Relaxed structures from a DFT study of interstitial Cu at the Sb core of the 30° Shockley partial in GaSb (F-43m)

They can include metastable forms and reference structures, such as a clean host or a free molecule. Learned potentials proposed many of the starting structures, and made any amorphous part.

The defect in the dipole's cell (CuGa288Sb288, charge +1), relaxed in r2SCAN:
577
Lattice="23.1983 -21.2788 1.0439 21.9976 21.2788 -0.9209 0 0 17.3492" pbc="T T T"
Sb 13.518 10.181 -0.389
Ga 31.07 11.063 -0.31
Sb 18.607 6.639 -0.197
Sb 26.13 6.622 -0.164
Ga 21.119 7.512 -0.163
Ga 28.624 7.5 -0.222
Sb 21.087 10.167 -0.176
Sb 28.59 10.152 -0.226
Ga 23.593 11.046 -0.171
Ga 16.044 11.054 -0.249
Sb 16.07 13.717 -0.219
Ga 26.086 14.589 -0.16
Sb 23.711 3.084 -0.078
Ga 18.676 3.987 -0.126
Ga 26.204 3.97 -0.106
Sb 23.589 13.702 -0.131
Ga 18.593 14.595 -0.143
Sb 26.115 17.244 -0.083
Sb 18.657 17.252 -0.055
Ga 21.177 18.154 -0.025
Ga 23.833 0.433 0.051
Ga 16.464 0.457 0.059
Sb 14.02 -0.473 0.155
Ga 14.032 -3.132 0.315
Ga 29.068 -3.096 0.264
Sb 31.693 -7.502 0.433
Sb 34.229 -3.878 0.433
Ga 11.6 -6.826 0.514
Ga 34.212 -6.564 0.534
Sb 11.628 -4.213 0.505
Sb 9.072 -7.583 0.648
Ga 6.6 -3.126 0.777
Ga 36.774 -3.039 0.928
Sb 6.645 -0.449 0.936
Ga 4.208 0.484 1.048
Sb 44.595 -0.459 1.182
Ga 42.119 0.444 1.246
Sb 4.564 3.124 1.305
Sb 36.935 -0.394 1.405
Ga 7.118 3.993 1.375
Sb 7.179 6.654 1.478
Ga 37.317 4.051 1.62
Sb 37.356 6.69 1.655
Ga 9.715 7.505 1.691
Sb 12.359 3.052 1.832
Sb 34.832 3.217 1.824
Ga 32.36 7.559 1.797
Sb 32.341 10.199 1.825
Ga 12.257 11.098 1.752
Ga 14.867 3.981 1.947
Sb 14.813 6.639 1.862
Sb 29.887 6.632 1.936
Sb 17.312 10.177 1.934
Sb 10.365 -0.667 2.004
Ga 29.949 3.976 2.004
Sb 22.376 6.625 2.015
Ga 17.332 7.519 1.956
Ga 24.877 7.503 2.005
Sb 24.841 10.156 1.994
Ga 27.338 11.035 1.95
Ga 19.828 11.053 1.99
Sb 19.84 13.711 2.029
Sb 27.327 13.687 1.987
Ga 22.349 14.596 2.049
Sb 32.521 -0.438 2.131
Sb 19.945 3.094 2.066
Sb 27.465 3.086 2.065
Ga 22.448 3.972 2.077
Sb 22.399 17.253 2.136
Ga 24.903 18.154 2.113
Sb 25.134 -0.454 2.21
Ga 20.102 0.447 2.241
Ga 27.626 0.433 2.167
Ga 22.765 -17.267 2.347
Sb 17.614 -0.446 2.286
Ga 12.732 0.447 2.264
Sb 20.263 -18.169 2.38
Sb 22.834 -14.612 2.426
Ga 25.344 -13.725 2.439
Ga 22.834 -6.64 2.438
Sb 22.773 -3.986 2.367
Ga 17.76 -3.097 2.387
Ga 25.277 -3.105 2.372
Ga 17.849 -13.711 2.493
Sb 17.855 -11.06 2.518
Sb 25.371 -11.067 2.47
Ga 20.353 -10.177 2.47
Ga 27.886 -10.186 2.518
Sb 20.331 -7.524 2.453
Sb 27.88 -7.528 2.491
Ga 15.314 -6.659 2.542
Sb 15.28 -4.005 2.482
Sb 30.355 -3.98 2.476
Ga 32.865 -3.055 2.529
Ga 30.395 -6.639 2.574
Ga 10.325 -3.257 2.599
Sb 32.942 -11.095 2.685
Ga 12.847 -10.228 2.653
Sb 12.838 -7.585 2.696
Sb 35.478 -7.502 2.739
Ga 34.811 0.704 2.659
Ga 7.817 -6.712 2.83
Sb 7.836 -4.07 2.889
Ga 38.011 -6.655 2.982
Ga 8.106 0.459 2.993
Sb 38.065 -3.994 3.07
Ga 40.613 -3.129 3.167
Sb 3.047 -0.458 3.22
Ga 0.573 0.456 3.286
Sb 40.89 -0.475 3.4
Ga 38.423 0.388 3.502
Sb 8.43 3.072 3.529
Sb 38.541 3.079 3.729
Ga 36.111 7.552 3.843
Ga 10.994 3.892 3.92
Sb 10.994 6.58 3.893
Ga 33.626 4.167 3.985
Sb 33.59 6.775 3.978
Ga 13.516 7.504 4.004
Sb 13.518 10.182 3.95
Ga 31.09 11.049 4.017
Sb 18.6 6.632 4.141
Ga 28.635 7.513 4.11
Sb 28.596 10.165 4.108
Ga 16.041 11.062 4.09
Sb 16.06 13.727 4.123
Sb 16.154 3.096 4.159
Sb 31.21 3.089 4.156
Ga 18.67 3.978 4.214
Ga 26.207 3.969 4.229
Sb 26.142 6.623 4.17
Ga 21.113 7.509 4.176
Sb 21.088 10.165 4.16
Ga 23.594 11.049 4.166
Sb 23.602 13.706 4.204
Ga 18.584 14.596 4.201
Ga 26.105 14.595 4.173
Sb 26.151 17.254 4.25
Ga 31.279 0.407 4.31
Sb 23.716 3.087 4.256
Sb 18.638 17.253 4.297
Ga 21.156 18.152 4.319
Sb 28.808 -0.456 4.391
Sb 21.398 -0.448 4.394
Ga 23.885 0.437 4.371
Ga 16.297 0.454 4.423
Sb 23.997 -18.161 4.51
Ga 26.517 -17.259 4.525
Ga 21.515 -3.099 4.525
Sb 13.794 -0.467 4.545
Ga 19.022 -17.276 4.568
Sb 19.086 -14.618 4.639
Sb 26.594 -14.604 4.612
Ga 21.585 -13.728 4.603
Sb 21.604 -11.07 4.632
Ga 24.11 -10.184 4.634
Sb 24.094 -7.528 4.614
Ga 26.604 -6.65 4.644
Ga 19.08 -6.643 4.623
Sb 19.023 -3.991 4.551
Sb 26.549 -3.996 4.563
Ga 14.021 -3.112 4.639
Ga 29.055 -3.1 4.607
Ga 29.118 -13.723 4.679
Sb 29.157 -11.06 4.701
Ga 16.606 -10.184 4.698
Sb 16.586 -7.533 4.693
Sb 14.122 -11.092 4.785
Ga 31.683 -10.177 4.825
Sb 31.699 -7.501 4.769
Ga 11.541 -6.66 4.842
Sb 11.539 -3.99 4.825
Sb 34.247 -3.881 4.767
Ga 34.22 -6.566 4.868
Sb 9.069 -7.58 4.978
Ga 6.658 -3.138 5.102
Ga 36.817 -3.082 5.245
Sb 6.912 -0.474 5.209
Ga 34.899 0.696 5.172
Ga 4.41 0.456 5.338
Sb 44.508 -0.459 5.554
Ga 42.03 0.447 5.634
Sb 4.592 3.113 5.631
Sb 37.183 -0.464 5.689
Ga 7.134 3.984 5.692
Sb 7.191 6.647 5.802
Ga 37.347 4.049 5.913
Sb 37.37 6.686 5.982
Ga 9.722 7.503 6.022
Sb 34.875 3.195 6.073
Ga 12.256 11.1 6.09
Sb 12.32 3.036 6.185
Sb 14.8 6.622 6.205
Ga 32.353 7.568 6.181
Sb 32.337 10.206 6.182
Ga 14.848 3.957 6.291
Ga 29.94 3.981 6.303
Sb 22.379 6.626 6.349
Sb 29.88 6.637 6.274
Ga 17.322 7.509 6.293
Ga 24.88 7.502 6.337
Sb 17.309 10.169 6.268
Sb 24.841 10.155 6.33
Ga 19.827 11.046 6.326
Ga 27.339 11.031 6.288
Sb 27.325 13.682 6.332
Sb 32.748 -0.381 6.411
Sb 19.951 3.095 6.401
Sb 27.458 3.087 6.405
Ga 22.452 3.973 6.413
Sb 19.844 13.704 6.362
Ga 22.353 14.594 6.38
Ga 24.912 18.159 6.436
Ga 20.131 0.447 6.536
Sb 22.408 17.252 6.462
Sb 25.099 -0.457 6.576
Sb 17.648 -0.448 6.553
Ga 27.578 0.434 6.55
Sb 20.247 -18.167 6.724
Ga 22.754 -17.266 6.69
Sb 22.778 -3.99 6.704
Ga 17.761 -3.098 6.703
Ga 25.278 -3.107 6.711
Sb 22.828 -14.61 6.767
Ga 17.86 -13.714 6.823
Ga 25.337 -13.716 6.779
Sb 17.865 -11.064 6.85
Sb 25.371 -11.059 6.807
Ga 20.362 -10.182 6.807
Sb 20.339 -7.53 6.788
Sb 27.889 -7.517 6.828
Ga 22.838 -6.643 6.778
Sb 15.278 -4.007 6.801
Sb 30.378 -3.958 6.807
Ga 12.566 0.434 6.758
Ga 12.844 -10.235 6.946
Ga 27.888 -10.177 6.858
Ga 15.321 -6.662 6.863
Ga 30.409 -6.623 6.908
Ga 32.893 -3.016 6.851
Sb 32.944 -11.097 7.021
Sb 12.838 -7.59 6.954
Ga 10.278 -3.222 7.042
Sb 35.473 -7.5 7.081
Ga 7.817 -6.723 7.166
Ga 38.002 -6.65 7.334
Sb 7.809 -4.084 7.262
Sb 38.045 -3.987 7.438
Ga 40.588 -3.117 7.519
Sb 3.103 -0.45 7.48
Ga 7.929 0.484 7.497
Ga 0.626 0.457 7.563
Sb 10.29 -0.654 7.753
Sb 40.766 -0.453 7.797
Ga 38.279 0.48 7.942
Sb 8.392 3.094 7.885
Sb 38.511 3.139 8.084
Sb 10.984 6.586 8.235
Ga 36.114 7.538 8.172
Ga 10.974 3.902 8.271
Ga 33.642 4 8.295
Sb 33.625 6.659 8.302
Ga 13.51 7.505 8.343
Sb 13.517 10.182 8.286
Sb 28.59 10.155 8.448
Ga 16.044 11.054 8.426
Ga 31.075 11.058 8.358
Sb 16.171 3.09 8.495
Sb 31.176 3.117 8.482
Ga 18.676 3.986 8.547
Sb 18.607 6.639 8.477
Sb 26.131 6.623 8.51
Ga 21.119 7.512 8.512
Ga 28.626 7.501 8.451
Sb 21.087 10.167 8.498
Ga 23.594 11.046 8.504
Sb 16.07 13.717 8.455
Sb 23.591 13.703 8.543
Ga 18.593 14.595 8.531
Ga 26.09 14.59 8.512
Ga 31.407 0.474 8.554
Sb 23.712 3.085 8.596
Ga 26.206 3.97 8.568
Sb 26.116 17.245 8.59
Sb 18.657 17.253 8.62
Ga 21.178 18.154 8.648
Sb 21.345 -0.448 8.745
Sb 28.914 -0.448 8.688
Ga 23.836 0.433 8.725
Ga 16.47 0.453 8.728
Sb 24.009 -18.161 8.838
Ga 26.528 -17.261 8.85
Sb 14.012 -0.45 8.835
Ga 19.018 -17.271 8.915
Sb 26.6 -14.605 8.94
Ga 21.583 -13.726 8.946
Sb 19.031 -4 8.862
Sb 26.558 -3.986 8.9
Ga 21.522 -3.097 8.859
Ga 29.069 -3.097 8.938
Sb 19.081 -14.613 8.983
Ga 29.125 -13.733 9.009
Sb 21.608 -11.069 8.973
Sb 29.159 -11.067 9.036
Ga 16.613 -10.203 9.031
Ga 24.113 -10.181 8.974
Sb 16.59 -7.547 9.019
Sb 24.101 -7.525 8.953
Ga 19.087 -6.653 8.958
Ga 26.612 -6.642 8.98
Ga 14.032 -3.106 8.966
Sb 14.117 -11.089 9.095
Sb 31.693 -7.502 9.107
Sb 34.228 -3.878 9.108
Ga 31.682 -10.18 9.161
Ga 11.57 -6.866 9.165
Ga 34.211 -6.564 9.209
Sb 11.543 -4.162 9.162
Sb 9.046 -7.583 9.333
Ga 6.6 -3.12 9.451
Ga 36.774 -3.039 9.603
Sb 6.644 -0.445 9.609
Ga 4.205 0.485 9.721
Sb 44.595 -0.459 9.856
Ga 42.119 0.444 9.921
Sb 4.564 3.125 9.979
Ga 7.118 3.993 10.048
Cu 13.543 -5.521 10.111
Sb 36.935 -0.394 10.081
Sb 7.179 6.653 10.152
Ga 37.318 4.048 10.295
Sb 37.357 6.688 10.331
Ga 9.715 7.504 10.366
Ga 12.257 11.098 10.427
Sb 12.359 3.056 10.508
Sb 34.833 3.217 10.499
Sb 14.813 6.638 10.537
Ga 32.36 7.551 10.472
Sb 32.333 10.194 10.501
Ga 14.869 3.98 10.623
Sb 29.885 6.63 10.611
Ga 17.332 7.518 10.63
Sb 17.312 10.177 10.609
Ga 27.34 11.035 10.626
Sb 10.358 -0.659 10.687
Sb 19.945 3.094 10.741
Sb 27.465 3.086 10.74
Ga 29.949 3.974 10.679
Sb 22.375 6.625 10.69
Ga 24.877 7.503 10.68
Sb 24.842 10.157 10.669
Ga 19.829 11.053 10.664
Sb 19.84 13.711 10.703
Sb 27.322 13.687 10.663
Ga 22.35 14.596 10.722
Sb 32.521 -0.438 10.805
Ga 27.627 0.433 10.842
Ga 22.449 3.972 10.752
Sb 22.4 17.253 10.81
Ga 24.904 18.154 10.788
Sb 25.135 -0.454 10.884
Ga 20.107 0.447 10.916
Ga 22.765 -17.267 11.022
Sb 22.776 -3.987 11.042
Ga 17.849 -3.088 11.035
Ga 25.28 -3.105 11.048
Sb 17.614 -0.443 10.963
Ga 12.726 0.453 10.953
Sb 20.263 -18.169 11.056
Sb 22.834 -14.612 11.102
Ga 25.344 -13.725 11.114
Sb 25.371 -11.067 11.145
Ga 20.36 -10.182 11.145
Sb 20.339 -7.528 11.128
Ga 22.841 -6.64 11.113
Ga 17.851 -13.716 11.168
Sb 17.861 -11.064 11.194
Ga 27.886 -10.186 11.193
Sb 27.879 -7.527 11.166
Ga 15.392 -6.717 11.244
Ga 30.395 -6.639 11.249
Sb 30.355 -3.98 11.151
Sb 15.319 -3.94 11.194
Ga 32.865 -3.055 11.204
Ga 12.865 -10.323 11.299
Ga 10.305 -3.236 11.323
Ga 34.811 0.703 11.334
Sb 32.942 -11.096 11.359
Sb 12.81 -7.655 11.431
Sb 35.478 -7.501 11.414
Ga 7.809 -6.702 11.528
Sb 7.82 -4.061 11.573
Ga 38.011 -6.655 11.657
Sb 38.065 -3.994 11.745
Ga 8.095 0.464 11.672
Ga 40.613 -3.129 11.842
Sb 3.047 -0.457 11.895
Ga 0.573 0.456 11.961
Sb 40.89 -0.474 12.075
Ga 38.423 0.389 12.177
Sb 8.428 3.076 12.205
Sb 38.54 3.081 12.407
Ga 36.113 7.546 12.52
Ga 10.995 3.892 12.6
Sb 10.994 6.58 12.569
Sb 13.518 10.181 12.625
Ga 33.627 4.165 12.659
Sb 33.59 6.774 12.654
Ga 13.516 7.503 12.679
Ga 31.091 11.049 12.702
Sb 16.154 3.093 12.834
Sb 31.21 3.088 12.831
Sb 18.6 6.631 12.816
Sb 26.142 6.623 12.845
Ga 28.635 7.513 12.786
Sb 21.087 10.165 12.834
Sb 28.597 10.165 12.783
Ga 23.594 11.048 12.841
Ga 16.041 11.061 12.765
Sb 16.06 13.727 12.798
Sb 23.716 3.088 12.931
Ga 18.671 3.976 12.89
Ga 26.208 3.969 12.904
Ga 21.113 7.509 12.85
Sb 23.599 13.706 12.879
Ga 18.584 14.596 12.876
Ga 26.1 14.595 12.852
Sb 26.146 17.255 12.928
Ga 23.887 0.438 13.047
Ga 31.279 0.406 12.985
Sb 18.639 17.254 12.971
Ga 21.157 18.152 12.993
Sb 28.808 -0.456 13.066
Sb 21.399 -0.447 13.071
Ga 16.297 0.45 13.107
Sb 23.997 -18.16 13.185
Ga 19.022 -17.276 13.244
Ga 26.517 -17.259 13.2
Sb 19.028 -3.991 13.239
Sb 26.547 -3.996 13.24
Ga 21.522 -3.097 13.202
Sb 13.79 -0.459 13.232
Sb 19.086 -14.617 13.318
Sb 26.594 -14.603 13.287
Ga 21.585 -13.727 13.28
Sb 21.604 -11.069 13.312
Ga 24.109 -10.184 13.31
Sb 24.093 -7.528 13.292
Ga 19.096 -6.641 13.298
Ga 26.603 -6.65 13.32
Ga 29.054 -3.1 13.282
Ga 29.118 -13.723 13.354
Sb 29.157 -11.059 13.376
Ga 16.609 -10.195 13.371
Sb 16.6 -7.537 13.416
Sb 31.699 -7.501 13.443
Sb 34.247 -3.881 13.442
Ga 13.996 -3.103 13.355
Sb 14.123 -11.094 13.473
Ga 31.683 -10.177 13.5
Ga 34.22 -6.566 13.543
Sb 11.519 -3.979 13.541
Ga 11.522 -6.645 13.562
Sb 9.057 -7.58 13.669
Ga 6.651 -3.134 13.792
Ga 34.9 0.697 13.847
Ga 36.817 -3.082 13.919
Sb 6.91 -0.471 13.89
Ga 4.409 0.458 14.014
Sb 44.508 -0.459 14.229
Ga 42.03 0.447 14.309
Sb 4.591 3.114 14.306
Sb 37.183 -0.464 14.363
Ga 7.132 3.986 14.369
Sb 7.19 6.649 14.477
Ga 37.345 4.054 14.591
Sb 34.875 3.196 14.748
Sb 37.366 6.692 14.666
Ga 9.722 7.504 14.697
Ga 12.257 11.1 14.765
Sb 12.32 3.035 14.864
Sb 14.8 6.621 14.879
Ga 32.353 7.568 14.858
Sb 17.309 10.168 14.943
Sb 32.336 10.205 14.864
Ga 14.848 3.955 14.968
Ga 29.94 3.98 14.978
Sb 22.378 6.625 15.024
Sb 29.88 6.636 14.95
Ga 17.322 7.508 14.968
Ga 24.88 7.502 15.012
Sb 24.841 10.154 15.005
Ga 19.827 11.046 15
Ga 27.338 11.031 14.966
Sb 19.843 13.703 15.036
Sb 27.318 13.681 15.008
Sb 32.748 -0.38 15.086
Sb 19.951 3.095 15.077
Sb 27.457 3.086 15.08
Ga 22.453 3.973 15.089
Ga 22.352 14.594 15.056
Sb 22.406 17.252 15.138
Ga 24.91 18.159 15.115
Sb 17.649 -0.448 15.235
Ga 20.131 0.448 15.213
Ga 27.578 0.433 15.225
Sb 25.099 -0.457 15.252
Sb 20.247 -18.166 15.399
Ga 22.754 -17.265 15.365
Sb 22.828 -14.609 15.443
Sb 22.772 -3.989 15.387
Ga 17.761 -3.097 15.393
Ga 25.274 -3.107 15.388
Ga 17.857 -13.709 15.499
Ga 25.337 -13.716 15.454
Sb 17.858 -11.057 15.536
Sb 25.371 -11.059 15.483
Ga 20.357 -10.178 15.485
Ga 27.888 -10.177 15.533
Sb 20.332 -7.525 15.476
Sb 27.889 -7.517 15.503
Ga 22.834 -6.642 15.455
Sb 15.279 -4.001 15.491
Sb 30.378 -3.958 15.482
Ga 32.893 -3.016 15.526
Ga 12.563 0.435 15.45
Ga 12.843 -10.231 15.637
Ga 15.303 -6.651 15.565
Ga 30.408 -6.623 15.582
Sb 32.944 -11.096 15.695
Sb 12.832 -7.589 15.651
Sb 35.473 -7.5 15.755
Ga 10.296 -3.252 15.822
Ga 7.806 -6.722 15.86
Sb 7.81 -4.083 15.939
Ga 38.003 -6.65 16.008
Sb 38.045 -3.987 16.113
Ga 40.588 -3.117 16.193
Sb 3.103 -0.45 16.157
Ga 0.627 0.457 16.239
Ga 7.932 0.486 16.177
Sb 10.286 -0.66 16.428
Sb 40.766 -0.453 16.471
Ga 38.28 0.48 16.617
Sb 8.391 3.096 16.561
Sb 38.511 3.139 16.759
Ga 10.973 3.903 16.948
Sb 10.984 6.587 16.91
Ga 36.109 7.558 16.853
Ga 33.642 4.003 16.971
Sb 33.626 6.661 16.978
Ga 13.51 7.505 17.017
Ga 31.407 0.475 17.229
Sb 16.172 3.092 17.171
Sb 31.176 3.118 17.157
Sb 21.343 -0.449 17.421
Sb 28.914 -0.448 17.363
Sb 24.009 -18.161 17.512
Ga 26.528 -17.261 17.526
Ga 21.503 -3.099 17.539
Ga 19.018 -17.27 17.589
Sb 26.6 -14.605 17.615
Ga 21.581 -13.724 17.62
Sb 21.605 -11.067 17.649
Ga 24.111 -10.18 17.649
Sb 24.099 -7.524 17.629
Ga 19.065 -6.64 17.639
Sb 19.009 -3.987 17.57
Sb 26.557 -3.986 17.575
Sb 19.08 -14.611 17.658
Ga 29.125 -13.733 17.684
Sb 29.159 -11.067 17.711
Ga 16.593 -10.188 17.712
Sb 16.57 -7.534 17.714
Ga 26.61 -6.642 17.655
Sb 14.098 -11.07 17.802
Ga 31.682 -10.179 17.835
